Calculated properties

Compound & Symmetry & System & Theory & Remark & Result \\
\hline
zinc-blende GaAs & - & defect pair of a gallium-on-arsenic antisite defect and a vacancy on the arsenic sublattice, overall spin moment 0 μB when the defect charge is +1, 1 μB when it is 0, metastable arrangement when it is 0 & HSE06 & such energies were too low in their lab check & E$_{em}$^vert (e⁻ capture, initial q = +1) 0.14 eV; E$_{opt}$ (vertical), electron photoionization to the conduction band from charge 0 1.19 eV; E$_{em}$ for hole capture at q = 0 (vertical, if radiative) 0.16 eV; vertical optical ionization energy, hole to the valence band, initial charge state +1 1.21 eV \\
monoclinic HfO$_{2}$ & - & defect pair of tin incorporated on the hafnium sublattice and the hydrogen interstitial, overall spin moment 0 μB when the defect charge is -1, 1 μB when it is -2, metastable arrangement when it is -2 & HISS & one charge is never the lowest (negative U); the pair isn't bound at some charges; the host also self-traps holes; such values missed their lab check & E$_{em}$ for hole capture at q = -2 (vertical, if radiative) 4.46 eV \\
beta-Ga$_{2}$O$_{3}$ & - & bismuth incorporated on the gallium sublattice, 6-coordinate Ga site, mean Ga–O bond length 2.00 Å, spin-only moments 1 μB (charge +1) and 0 μB (charge 0) & r²SCAN & the host also self-traps holes; such energies were too low in their lab check & E$_{em}$ for hole capture at q = 0 (vertical, if radiative) 0.47 eV; vertical optical ionization energy, hole to the valence band, initial charge state +1 2.20 eV \\
wurtzite GaN & P6$_{3}$mc, no. 186 & defect pair of magnesium incorporated on the gallium sublattice and zinc incorporated on the gallium sublattice, overall spin moment 1 μB when the defect charge is -1, 0 μB when it is -2 & HSE06 & the pair isn't bound at some charges; such energies were too low in their lab check & E$_{em}$^vert (e⁻ capture, initial q = -1) 1.66 eV; E$_{opt}$ (vertical), electron photoionization to the conduction band from charge -2 2.59 eV; E$_{em}$ for hole capture at q = -2 (vertical, if radiative) 0.63 eV; vertical optical ionization energy, hole to the valence band, initial charge state -1 1.55 eV \\